tetragonal WSi$_{2}$ [#139], randomly distributed C interstitials, concentration of 5.8 per 100 host sites by DFT (PBEsol) (remark: the interstitials may not be on their most stable site) => rms displacement u$_{rms}$ of atoms from their lattice sites 0.15 Å, largest principal strain against the perfect crystal at equal volume (in any cell, uncertain by up to 2 points) 2.4 %, average number of silicon atoms coordinating an interstitial 3, average number of tungsten atoms coordinating an interstitial 2
Al3Zr [I4/mmm], randomly placed Zr atoms on Al sites, D023 structure, 2.9 per 100 lattice sites, or 4% of the Al sites by DFT (PBEsol) => rms displacement u$_{rms}$ of atoms from their lattice sites 0.06 Å, largest principal strain against the perfect crystal at equal volume (in any cell, uncertain by up to 2 points) 0.8 %
ZrN [Fm-3m], randomly placed N vacancies, 12.0 per 100 lattice sites, or 24% of the N sites by DFT (PBEsol) => rms displacement u$_{rms}$ of atoms from their lattice sites 0.05 Å, largest principal strain against the perfect crystal at equal volume (in any cell, uncertain by up to 2 points) 0.2 %
orthorhombic TiSi$_{2}$ [#63], Si lattice sites left vacant at random, defect-to-lattice-site ratio 3.0:100, corresponding to 5% of the silicon positions by DFT (PBEsol) => rms displacement u$_{rms}$ of atoms from their lattice sites 0.07 Å, largest principal strain against the perfect crystal at equal volume (in any cell, uncertain by up to 2 points) 0.5 %
hexagonal Pd$_{2}$Si [#189], Pd lattice sites left vacant at random, defect-to-lattice-site ratio 3.2:100, corresponding to 5% of the palladium positions by DFT (PBEsol) (remark: part may come from the host's own distortion) => rms displacement u$_{rms}$ of atoms from their lattice sites 0.09 Å, largest principal strain against the perfect crystal at equal volume (in any cell, uncertain by up to 2 points) 2.8 %
cubic W [#229], randomly distributed B interstitials, concentration of 6.0 per 100 host sites by DFT (PBEsol) => rms displacement u$_{rms}$ of atoms from their lattice sites 0.16 Å, largest principal strain against the perfect crystal at equal volume (in any cell, uncertain by up to 2 points) 1.0 %, average number of tungsten atoms coordinating an interstitial 6
Cr3Si [Pm-3n], randomly placed Si vacancies, 6.2 per 100 lattice sites, or 25% of the Si sites by DFT (PBEsol) => rms displacement u$_{rms}$ of atoms from their lattice sites 0.05 Å, largest principal strain against the perfect crystal at equal volume (in any cell, uncertain by up to 2 points) 0.1 %
tetragonal Pt$_{2}$Si [#139], Pt lattice sites left vacant at random, defect-to-lattice-site ratio 6.1:100, corresponding to 9% of the platinum positions by DFT (PBEsol) (remark: even the perfect host changes shape in PBEsol, so it may not keep this structure) => rms displacement u$_{rms}$ of atoms from their lattice sites 0.08 Å, largest principal strain against the perfect crystal at equal volume (in any cell, uncertain by up to 2 points) 0.4 %
orthorhombic Ni$_{2}$Si [#62], randomly distributed O interstitials, concentration of 12.0 per 100 host sites by DFT (PBEsol) (remark: a cell changed shape, which a film might not allow; not fully relaxed) => rms displacement u$_{rms}$ of atoms from their lattice sites 0.28 Å, largest principal strain against the perfect crystal at equal volume (in any cell, uncertain by up to 2 points) 5.3 %, average number of silicon atoms coordinating an interstitial 2, average number of nickel atoms coordinating an interstitial 2.3
cubic AlRu [#221], randomly distributed Mo_Al substitutional defects, defect-to-lattice-site ratio 2.8:100, corresponding to 6% of the aluminum positions by DFT (PBEsol) => rms displacement u$_{rms}$ of atoms from their lattice sites 0.02 Å, largest principal strain against the perfect crystal at equal volume (in any cell, uncertain by up to 2 points) 0.1 %
hexagonal Co [#194], randomly distributed Si_Co substitutional defects, 6.2 per 100 host sites, ferromagnetic initial configuration by DFT (PBEsol) => rms displacement u$_{rms}$ of atoms from their lattice sites 0.03 Å, largest principal strain against the perfect crystal at equal volume (in any cell, uncertain by up to 2 points) 0.4 %
Mo3Al [Pm-3n], randomly placed Al atoms on Mo sites, 12.0 per 100 lattice sites, or 16% of the Mo sites by DFT (PBEsol) => rms displacement u$_{rms}$ of atoms from their lattice sites 0.05 Å, largest principal strain against the perfect crystal at equal volume (in any cell, uncertain by up to 2 points) 0.3 %
cubic HfN [#225], Hf lattice sites left vacant at random, defect-to-lattice-site ratio 5.8:100, corresponding to 12% of the hafnium positions by DFT (PBEsol) => rms displacement u$_{rms}$ of atoms from their lattice sites 0.14 Å, largest principal strain against the perfect crystal at equal volume (in any cell, uncertain by up to 2 points) 0.3 %
tetragonal Mo$_{2}$N [#141], randomly distributed C_N substitutional defects, defect-to-lattice-site ratio 3.1:100, corresponding to 9% of the nitrogen positions by DFT (PBEsol) (remark: the perfect host distorts too; even the perfect host changes shape in PBEsol, so it may not keep this structure) => rms displacement u$_{rms}$ of atoms from their lattice sites 0.09 Å, largest principal strain against the perfect crystal at equal volume (in any cell, uncertain by up to 2 points) 0.7 %
Ru [P63/mmc], randomly placed Si atoms on Ru sites, 6.2 per 100 lattice sites by DFT (PBEsol) => rms displacement u$_{rms}$ of atoms from their lattice sites 0.03 Å, largest principal strain against the perfect crystal at equal volume (in any cell, uncertain by up to 2 points) 0.3 %
hexagonal TaN [#187], randomly distributed Si_Ta substitutional defects, defect-to-lattice-site ratio 2.9:100, corresponding to 6% of the tantalum positions by DFT (PBEsol) => rms displacement u$_{rms}$ of atoms from their lattice sites 0.07 Å, largest principal strain against the perfect crystal at equal volume (in any cell, uncertain by up to 2 points) 0.5 %
cubic RhSi [#198], randomly distributed Si_Rh substitutional defects, defect-to-lattice-site ratio 6.2:100, corresponding to 12% of the rhodium positions by DFT (PBEsol) (remark: the lattice partly rebuilt itself on relaxing; a cell changed shape, which a film might not allow; not fully relaxed) => rms displacement u$_{rms}$ of atoms from their lattice sites 0.32 Å, largest principal strain against the perfect crystal at equal volume (in any cell, uncertain by up to 2 points) 4.2 %
tetragonal AlTi [#123], randomly distributed Al_Ti substitutional defects, defect-to-lattice-site ratio 2.9:100, corresponding to 6% of the titanium positions by DFT (PBEsol) => rms displacement u$_{rms}$ of atoms from their lattice sites 0.04 Å, largest principal strain against the perfect crystal at equal volume (in any cell, uncertain by up to 2 points) 0.4 %
cubic RuSi [#221], disorder due to antisite defects, long-range order parameter S = 0.51, with 1 fully ordered and 0 fully disordered by DFT (PBEsol) (remark: the lattice partly rebuilt itself on relaxing; a cell changed shape, which a film might not allow) => rms displacement u$_{rms}$ of atoms from their lattice sites 0.62 Å, largest principal strain against the perfect crystal at equal volume (in any cell, uncertain by up to 2 points) 4.5 %
tetragonal W$_{5}$Si$_{3}$ [#140], Si lattice sites left vacant at random, defect-to-lattice-site ratio 6.2:100, corresponding to 17% of the silicon positions by DFT (PBEsol) => rms displacement u$_{rms}$ of atoms from their lattice sites 0.08 Å, largest principal strain against the perfect crystal at equal volume (in any cell, uncertain by up to 2 points) 0.8 %
tetragonal NbAl$_{3}$ [#139], randomly distributed Al_Nb substitutional defects, D0₂₂ structure, 12.0 defects per 100 lattice sites, i.e. 48% of the Nb sublattice by DFT (PBEsol) (remark: a cell changed shape, which a film might not allow) => rms displacement u$_{rms}$ of atoms from their lattice sites 0.08 Å, largest principal strain against the perfect crystal at equal volume (in any cell, uncertain by up to 2 points) 4.5 %
cubic TaC [#225], C lattice sites left vacant at random, defect-to-lattice-site ratio 2.9:100, corresponding to 6% of the carbon positions by DFT (PBEsol) => rms displacement u$_{rms}$ of atoms from their lattice sites 0.03 Å, largest principal strain against the perfect crystal at equal volume (in any cell, uncertain by up to 2 points) 0.1 %
tetragonal MoSi$_{2}$ [#139], randomly distributed Mo_Si substitutional defects, defect-to-lattice-site ratio 12.2:100, corresponding to 18% of the silicon positions by DFT (PBEsol) (remark: a cell changed shape, which a film might not allow) => rms displacement u$_{rms}$ of atoms from their lattice sites 0.18 Å, largest principal strain against the perfect crystal at equal volume (in any cell, uncertain by up to 2 points) 3.3 %
W2N [I41/amd], randomly placed Si atoms on W sites, 3.1 per 100 lattice sites, or 5% of the W sites by DFT (PBEsol) (remark: many defects may have changed form on relaxing) => rms displacement u$_{rms}$ of atoms from their lattice sites 0.16 Å, largest principal strain against the perfect crystal at equal volume (in any cell, uncertain by up to 2 points) 1.1 %
IrAl [Pm-3m], randomly placed Al atoms on Ir sites, 11.8 per 100 lattice sites, or 24% of the Ir sites by DFT (PBEsol) (remark: a cell changed shape, which a film might not allow) => rms displacement u$_{rms}$ of atoms from their lattice sites 0.17 Å, largest principal strain against the perfect crystal at equal volume (in any cell, uncertain by up to 2 points) 11.5 %
tetragonal Al$_{2}$Cu [#140], randomly distributed Cu_Al substitutional defects, defect-to-lattice-site ratio 6.2:100, corresponding to 9% of the aluminum positions by DFT (PBEsol) => rms displacement u$_{rms}$ of atoms from their lattice sites 0.08 Å, largest principal strain against the perfect crystal at equal volume (in any cell, uncertain by up to 2 points) 2.8 %
cubic Rh [#225], randomly distributed N interstitials, concentration of 2.9 per 100 host sites by DFT (PBEsol) => rms displacement u$_{rms}$ of atoms from their lattice sites 0.05 Å, largest principal strain against the perfect crystal at equal volume (in any cell, uncertain by up to 2 points) 0.1 %, average number of rhodium atoms coordinating an interstitial 6